First-principles data

Experimentally, AlP (F-43m) has a zone-centre TO phonon of 54.6 meV (300 K). Within r²SCAN+D4, zinc-blende aluminum phosphide is found to have a transverse optical phonon frequency at the Γ point of 444 1/cm.

When AlSb (F-43m) is measured, the zone-centre TO phonon is 39.5 meV (single crystal, 300 K, p-type, infrared reflectivity). Within MS2, aluminum antimonide is found to have a transverse optical phonon frequency at the Γ point of 323 1/cm.

In the lab, Ga2S3 (γ, F-43m) shows a zone-centre TO phonon of 9.45 THz (298 K, infrared reflectivity). monoclinic Ga2S3 (Cc) was studied in LDA (remark: the highest polar mode's), where its transverse optical phonon frequency at the Γ point equals 398 1/cm.

3R-LaCuO₂ was studied in revPBE (remark: the highest polar mode's), where its transverse optical phonon frequency at the Γ point equals 566 1/cm.

When NaBr (Fm-3m) is measured, the zone-centre TO phonon is 135 cm⁻¹ (far-infrared spectroscopy). rock-salt sodium bromide was studied in rVV10, where its transverse optical phonon frequency at the Γ point equals 141 1/cm.

tetrapotassium hexaniobate (#33) was studied in GGA-PBEsol (remark: the highest polar mode's), where its transverse optical phonon frequency at the Γ point equals 902 1/cm.

In experiments on Si (Fd-3m), the zone-centre TO phonon is 15.68 THz (diamond) and the zone-centre LO phonon is 64 meV (298 K). silicon was studied in r²SCANh, where its transverse optical phonon frequency at the Γ point equals 526 1/cm and its Γ-point LO phonon wavenumber equals 526 1/cm.

In experiments on RbI (Fm-3m), the zone-centre TO phonon is 75 cm⁻¹ (infrared reflectivity oscillator fit). rock-salt RbI (Fm-3m) was studied in MS2, where its transverse optical phonon frequency at the Γ point equals 72.1 1/cm.

In experiments on CdO (Fm-3m), the zone-centre TO phonon is 270 cm⁻¹ (cubic). CdO (Fm-3m) was studied in GGA-PBE, where its transverse optical phonon frequency at the Γ point equals 228 1/cm.

When BP (F-43m) is measured, the zone-centre TO phonon is 799 cm⁻¹ (zincblende). zinc-blende BP (F-43m) was studied in rVV10, where its transverse optical phonon frequency at the Γ point equals 792 1/cm.

Measurements on MgS (Fm-3m) find a zone-centre TO phonon of 251 cm⁻¹ (NaCl type). Within PET-OMat, harmonic, on a structure that the potential relaxed and DFT didn't, rock-salt MgS (Fm-3m) is found to have a transverse optical phonon frequency at the Γ point of 231 1/cm.

Ba2CuTeO6 (C2/m) was studied in RPBE (remark: it relaxed far from the starting structure; the highest polar mode's), where its transverse optical phonon frequency at the Γ point equals 613 1/cm.